Simulation summary

We ran r2SCAN on orthorhombic CsAlH<sub>2</sub> (space group Cmcm, no. 63) and found that its electron effective mass along c is 0.13 mₑ, its electron m* (∥ a) is 0.66 mₑ and its effective electron mass in the b direction is 2.2 mₑ.